Calculated properties

crystal; space group; system; theory; remark; ⁹¹Zr Fermi contact term A_iso [MHz]
ordered Hf0.5Zr0.5O2; No. 7; La on the Zr site, polar orthorhombic phase, Hf and Zr in alternate (001) planes, charge +1, spin 1, about C1 symmetry, nucleus: Zr with 7 O at 2.02 to 2.28 Å, 6.76 Å from the atom with the most spin; r2SCAN on HSE06 geometries; "a lower, rearranged state exists; the defect's images may have set the spin's place; the isotropic part is numerically unsure by about 3 MHz; the isotropic part lacks core polarization; in a test radical the isotropic part was over 25% off the all-electron value"; 6.49
monoclinic zirconia; -; pair made of C on the O site and a vacant O site, charge -1, spin 1/2, on the O site with 4 Zr at a mean 2.21 Å and the O site with 3 Zr at a mean 2.09 Å, about C1 symmetry, nucleus: Zr with 6 O at 2.04 to 2.28 Å, with the most spin; r2SCAN on HSE06 geometries; "hardly checked against measurements for such a metal; much of the isotropic part may be the PAW potential's error; the isotropic part is numerically unsure by about 3 MHz; the orbital term is left out, and may be large; the isotropic part lacks core polarization; in a test radical the isotropic part was over 25% off the all-electron value"; -96.1